- Ga2Ti in I41/amd, #141, (116) surface plane, Ga2Ti-terminated, with Ga2Ti beneath: r²SCAN surface formation energy 1.26 J m⁻²
- ScAgS2 in P-3m1, #164, (10-11) surface plane, terminated by a half-occupied layer of Ag, with S beneath: r²SCAN surface formation energy 0.49 J m⁻²
- příbramite (copper antimony diselenide), (001) surface plane, Sb-terminated, with Se beneath: r2SCAN+rVV10 surface formation energy 0.38 J m⁻²
- Cu2HfP2 in P-3m1, #164, (10-12) surface plane, P-terminated, with Cu beneath: r²SCAN surface formation energy 0.88 J m⁻²
- triclinic CuWO4 in P-1, (101) surface, ending in O over O: r²SCAN surface formation energy 0.63 J m⁻²
- HfS3 in Cmcm, (170) surface, ending in S over S, Hf, S, S, S, S, Hf, S and Hf: r2SCAN+rVV10 surface formation energy 0.32 J m⁻²
- Y2O4 in C2/m, #12, (001) surface plane, O-terminated, with Y beneath: r²SCAN surface formation energy 1.06 J m⁻²
- Ru2BiO6 in P-31m, #162, (10-11) surface plane, O-terminated, with O and Ru beneath: r²SCAN surface formation energy 0.85 J m⁻²
- NiLaSb2 in P4/nmm, #129, (100) surface plane, NiLaSb2-terminated, with NiLaSb2 beneath: r²SCAN surface formation energy 0.83 J m⁻²
- Sn2O3 (tin sesquioxide) in R-3, #148, (0001) surface plane, Sn-terminated, with 3 O beneath: r2SCAN+rVV10 surface formation energy 0.13 J m⁻²
- Mg3SeS2 in Immm, #71, (103) surface plane, Mg3SeS2-terminated, with Mg3SeS2 beneath: r²SCAN surface formation energy 0.45 J m⁻²
- CuNi in Pmmn, #59, (010) surface plane, CuNi-terminated, with CuNi beneath: r²SCAN surface formation energy 2.15 J m⁻²
- BiCuOTe (bismuth copper oxytelluride) in P4/nmm, #129, (100) surface plane, BiCuOTe-terminated, with BiCuOTe beneath: r²SCAN surface formation energy 0.36 J m⁻²
- Pd5LaSi2 in Immm, #71, (100) surface plane, Pd5LaSi2-terminated, with Pd5LaSi2 beneath: r²SCAN surface formation energy 1.39 J m⁻²
- SrB4S7 in Pmn21, #31, (010) surface plane, terminated by 2 S, with SrB2S beneath: r²SCAN surface formation energy 0.41 J m⁻²
- HoLi3Sb2 in P-3m1, #164, (01-11) surface plane, terminated by a half-occupied layer of Li, with Li and Sb beneath: r²SCAN surface formation energy 0.55 J m⁻²